## Al0.6875Ga0.3125P0.625Sb0.375/GaAs on GaAs0.75P0.25(001)
HSE06 + spin-orbit coupling results
electron barrier from the first layer into the second: 0.0255 eV
hole barrier from the first layer into the second: 0.0925 eV
calculated first layer's gap: 1.24 eV
calculated second layer's gap: 1.36 eV

## tetragonal SnO2 (110)/orthorhombic Cs2P3 (111) interface, fit 3
r2SCAN+rVV10 results
work of separation: 0.717 J/m²
shortest distance across: 2.84 Å
interface dipole: 3.30 eV

## F-43m BeS(110) on Pnnm RuAs2(001), fit 3
r2SCAN+rVV10 with HSE06 band edges results
valence offset (film less substrate): -1.97 eV
conduction offset (film less substrate): 1.11 eV

## barium lead fluoride BaPbF4 (P4/mmm, #123)
DFT-r2SCAN results
density: 6.29 g/cm³
energy above competing phases: 7 meV/atom
cohesive energy: 4.76 eV/atom

## HfPb on amorphous ZrO2
DFT-r2SCAN results
remark: a learned potential made the glass
work function of the parted electrode: 3.75 eV
unrelaxed work of separation: 1.84 J/m²

## P4/mmm FePt(001) on F-43m GaAs(110)
r2SCAN+rVV10 results
remark: this method failed a lab check: work of separation
work of separation: 2.47 J/m²

## P4/mmm TiAl(101) on I41/a CaZnF4(112)
r2SCAN+rVV10 results
shortest distance across: 1.97 Å
interface dipole: 0.494 eV

## hexagonal NbSe2 (0001)/bcc Nb (111) interface
r2SCAN+rVV10 results
work of separation: 2.33 J/m²
shortest distance across: 2.54 Å
contact potential: 1.91 eV

## cubic Ge (110)/ferroelectric orthorhombic HfO2 (110) heterojunction
r2SCAN+rVV10 with HSE06 band edges results
valence offset (film less substrate): 4.24 eV
conduction offset (film less substrate): -1.13 eV
measured: the interface of Ge with HfO2: valence band offset 3 eV (Ge's edge is the higher, film, oxide grown by MOCVD, internal photoemission), conduction band offset 2 eV (HfO2's edge is the higher, film, MOCVD oxide, internal photoemission)

## P63/mmc BN(0001) on I-42d CuInS2(101)
r2SCAN+rVV10 results
work of separation: 0.242 J/m²
shortest distance across: 3.03 Å
interface dipole: -0.230 eV

## cubic Xe (111)/cubic Ge (111) interface, fit 3
r2SCAN+rVV10 results
work of separation: 0.157 J/m²
shortest distance across: 3.68 Å
interface dipole: -0.394 eV

## Pnma CaH2(001) on F-43m ZnTe(110)
r2SCAN+rVV10 with HSE06 band edges results
valence offset (film less substrate): -1.72 eV
conduction offset (film less substrate): 0.371 eV

## orthorhombic YCuS2 (100)/cubic C (111) heterojunction
r2SCAN+rVV10 with HSE06 band edges results
valence offset (film less substrate): 0.791 eV
conduction offset (film less substrate): -1.86 eV

## P63/mmc NiAs(10-10) on Pcca BiGaO3(001)
r2SCAN+rVV10 results
remark: this method failed a lab check: work of separation
work of separation: 0.721 J/m²

## barium copper oxide Ba2Cu2O3 (C2/m, #12)
DFT-r2SCAN results
calculated band gap: 2.17 eV

## C49 ZrSi2 (010)/orthorhombic HfSi2 (010) interface, fit 2
r2SCAN+rVV10 results
work of separation: 4.93 J/m²
shortest distance across: 2.74 Å
contact potential: -0.367 eV

## P63/mmc Ti3Al(0001) on Cmc21 Si2N2O(010)
r2SCAN+rVV10 results
remark: this method failed a lab check: work of separation
work of separation: 3.27 J/m²

## P6/mmm BaAg5(10-10) on C2/m Ga2O3(100)
r2SCAN+rVV10 with HSE06 band edges results
remark: this method failed a lab check: a barrier's change between two metals on one substrate
electron barrier: 0.175 eV
hole barrier: 3.99 eV

## tetragonal FeF2 (101)/orthorhombic BaSiO3 (001) interface
r2SCAN+rVV10 results
work of separation: 0.937 J/m²
shortest distance across: 2.07 Å
interface dipole: 2.38 eV

## rock-salt NdN (100)/cubic BaSnO3 (100) interface
r2SCAN+rVV10 results
work of separation: 1.65 J/m²
shortest distance across: 2.38 Å
interface dipole: -1.04 eV

## hexagonal Pm (0001)/orthorhombic RuAs2 (001) interface
r2SCAN+rVV10 with HSE06 band edges results
remark: this method failed a lab check: a barrier's change between two metals on one substrate; 4f levels left out
electron barrier: 0.582 eV
hole barrier: 0.416 eV

## 413 MAX phase AlTi4N3 (0001)/cubic BeSe (110) interface
r2SCAN+rVV10 with HSE06 band edges results
remark: this method failed a lab check: a barrier's change between two metals on one substrate
electron barrier: 0.865 eV
hole barrier: 2.47 eV

## Ge1−xSnx (x = 0.125)–Si0.34375Ge0.5625Sn0.09375 heterointerface on a (001) Si0.28125Ge0.71875 substrate
HSE06 + spin-orbit coupling results
electron barrier from the first layer into the second: 0.00729 eV
calculated second layer's gap: 0.738 eV

## CF/PtTeS van der Waals heterostructure
r2SCAN+rVV10 results
binding energy: 13.5 meV/Å²
spacing: 3.03 Å
interface dipole: -0.0170 eV